Calculations on Ga₇NSb₆ (#160) with GGA-PBE yield a mean density of states in a window of roughly ±0.4 eV centred on E_F of 0.151 states/eV per atom.

Calculations on Zr2VSnSe8 (P-3m1) with LDA yield a mean density of states in a window of roughly ±0.4 eV centred on E_F of 0.457 states/eV per atom, a maximum spin magnetic moment on a single atom of 0.000 μB and a spin polarization P close to the Fermi level of 47.27 %.

Calculations on TiZn₂ (#194) (at the lattice parameters of TiMn₂) with GGA-PBE yield a mean density of states in a window of roughly ±0.4 eV centred on E_F of 0.641 states/eV per atom, a spin polarization P close to the Fermi level of -17.05 % and a maximum spin magnetic moment on a single atom of 0.665 μB.

With r²SCAN, we obtain for Fe₃NiB₂ (#63) a mean density of states in a window of roughly ±0.4 eV centred on E_F of 0.491 states/eV per atom, a spin polarization P close to the Fermi level of -39.49 % and a maximum spin magnetic moment on a single atom of 2.533 μB.

Calculations on PbGe₅ (#12) (+3% axial strain along [100] at fixed cross-section) with GGA-PBE yield a mean density of states in a window of roughly ±0.4 eV centred on E_F of 0.234 states/eV per atom and an axial stress under uniaxial loading (tensile positive) of 2.487 GPa.

With GGA-PBE, we obtain for W2Nb2Se7Te (Pm) (-3% biaxial strain in the (001) plane) (remark: doubtful: the cell's symmetry or starting geometry may have kept it from a lower structure) a mean density of states in a window of roughly ±0.4 eV centred on E_F of 0.494 states/eV per atom.

Calculations on Ni₃GeSi₂ (#6) with TPSS yield a mean density of states in a window of roughly ±0.4 eV centred on E_F of 0.312 states/eV per atom.

Calculations on InAl5N5Sb (P3m1) (+2% biaxial strain in the (0001) plane, other dimensions held) with PBE+D3(BJ) yield a mean density of states in a window of roughly ±0.4 eV centred on E_F of 0.137 states/eV per atom.

With GGA-PBEsol, we obtain for Nb2WO6 (P42/mnm) a mean density of states in a window of roughly ±0.4 eV centred on E_F of 0.445 states/eV per atom.

With r²SCAN, we obtain for PdFe₂Pt₄Ni₅ (#25) a mean density of states in a window of roughly ±0.4 eV centred on E_F of 0.709 states/eV per atom, a spin polarization P close to the Fermi level of -56.44 % and a maximum spin magnetic moment on a single atom of 3.297 μB.

Calculations on MgPdTe4 (P21/c) (+1% biaxial strain in the (010) plane) with GGA-PBE yield a mean density of states in a window of roughly ±0.4 eV centred on E_F of 0.459 states/eV per atom, a strain energy E_s of 1.154 meV per atom and an average in-plane stress (tensile positive) of 0.644 GPa.

With GGA-PBE, we obtain for Ta₄V₂C₃N₃ (#189) a mean density of states in a window of roughly ±0.4 eV centred on E_F of 0.552 states/eV per atom.

Calculations on W3MoGe3Si5 (Cm) (-0.8% uniaxial strain along [001]) with SCAN yield a mean density of states in a window of roughly ±0.4 eV centred on E_F of 0.140 states/eV per atom.

Calculations on CuO (#194) (+2% isotropic strain within the (0001) plane) with LDA (remark: doubtful: it relaxed to a cell whose proportions differ from the given one's by over 8%) yield a mean density of states in a window of roughly ±0.4 eV centred on E_F of 1.009 states/eV per atom, a strain energy E_s of 12.51 meV per atom and an average in-plane stress (tensile positive) of 8.312 GPa.

Calculations on ZrP₅ (#63) with PBE+D3(BJ) yield a mean density of states in a window of roughly ±0.4 eV centred on E_F of 0.364 states/eV per atom.

With r²SCAN, we obtain for MoSi7C8 (R3m) (+1% uniaxial strain along [0001], other dimensions held) a mean density of states in a window of roughly ±0.4 eV centred on E_F of 0.116 states/eV per atom, a strain energy E_s of 1.801 meV per atom and an axial stress under uniaxial loading (tensile positive) of 5.379 GPa.

With GGA-PBEsol, we obtain for La₃Ta₂N₃O₄ (#119) (-0.75% axial strain in the [110] direction) a mean density of states in a window of roughly ±0.4 eV centred on E_F of 0.258 states/eV per atom, a strain energy E_s of 0.495 meV per atom and an axial stress under uniaxial loading (tensile positive) of -1.452 GPa.

With rSCAN, we obtain for MoB₂ (#194) (under 16 GPa pressure) a mean density of states in a window of roughly ±0.4 eV centred on E_F of 0.254 states/eV per atom.

With GGA-PBEsol, we obtain for ZrCo₆Ge₆ (#191) (ε_biax = +3% in the (0001) plane, all other strains zero) a mean density of states in a window of roughly ±0.4 eV centred on E_F of 0.825 states/eV per atom.

With LDA, we obtain for Hf₃AlC₂ MAX phase a mean density of states in a window of roughly ±0.4 eV centred on E_F of 0.259 states/eV per atom.

With GFN1-xTB (tight binding), we obtain for WMo₂ReS₈ (#187) (+1.2% isotropic strain within the (0001) plane) (remark: doubtful: it relaxed to a cell whose proportions differ from the given one's by over 8%) a mean density of states in a window of roughly ±0.4 eV centred on E_F of 0.200 states/eV per atom, a strain energy E_s of 3.056 meV per atom and an average in-plane stress (tensile positive) of 2.343 GPa.

Calculations on FeTe (#63) (at the lattice parameters of VTe) with r²SCAN yield a mean density of states in a window of roughly ±0.4 eV centred on E_F of 0.854 states/eV per atom and a maximum spin magnetic moment on a single atom of 3.016 μB. In the lab, unstrained FeTe (P4/nmm) shows an ordered moment of 2 μB (for Fe, approximate, slightly off-stoichiometric).

Calculations on TiMo2NbS8 (P3m1) (-1% biaxial strain in the (0001) plane) with GFN1-xTB (tight binding) yield a mean density of states in a window of roughly ±0.4 eV centred on E_F of 0.417 states/eV per atom, a strain energy E_s of 1.726 meV per atom and an average in-plane stress (tensile positive) of -1.788 GPa.

With GGA-PBEsol, we obtain for Hf₃Ti₂Ga₃ (#193) (+0.8% isotropic strain within the (0001) plane) (remark: doubtful) a mean density of states in a window of roughly ±0.4 eV centred on E_F of 0.897 states/eV per atom and a spin polarization P close to the Fermi level of -4.10 %.

With r²SCAN, we obtain for pyrite-type NiAs₂ (#205) a mean density of states in a window of roughly ±0.4 eV centred on E_F of 0.217 states/eV per atom.

Calculations on CaLaAuSi₃ (#38) (ε_biax = -2.25% in the (001) plane, all other strains zero) with r²SCAN (remark: doubtful) yield a mean density of states in a window of roughly ±0.4 eV centred on E_F of 0.368 states/eV per atom and a strain energy E_s of 13.43 meV per atom.

With rev-vdW-DF2, we obtain for Hf₂S₂SeTe (#8) ([010]–[100] shear strain: +2.25%) a mean density of states in a window of roughly ±0.4 eV centred on E_F of 0.185 states/eV per atom, a strain energy E_s of 0.567 meV per atom and a shear stress component of 0.331 GPa.

Calculations on CrMoN₂ (#156) (P3m1 configuration, 12% heteroatomic pairs) with r²SCAN (remark: doubtful) yield a mean density of states in a window of roughly ±0.4 eV centred on E_F of 0.564 states/eV per atom.

Calculations on Pd₄Au₃Ag₂Cd₃ (#164) (at the lattice parameters of Pd₄Au₃Ag₂In₃) with r²SCAN yield a mean density of states in a window of roughly ±0.4 eV centred on E_F of 0.317 states/eV per atom.

Calculations on Pb₇Ge₃Sn₄ (#160) (under 1.5 GPa pressure) with r²SCAN yield a mean density of states in a window of roughly ±0.4 eV centred on E_F of 0.187 states/eV per atom.

With GGA-PBEsol, we obtain for SnRuSe4 (Cmmm) (on the lattice of PbRuSe4) a mean density of states in a window of roughly ±0.4 eV centred on E_F of 0.981 states/eV per atom and a maximum spin magnetic moment on a single atom of 0.001 μB.

Calculations on NbZr₂TiO₈ (#21) with GGA-PBE (remark: doubtful) yield a mean density of states in a window of roughly ±0.4 eV centred on E_F of 0.310 states/eV per atom, a spin polarization P close to the Fermi level of 38.15 % and a maximum spin magnetic moment on a single atom of 0.305 μB.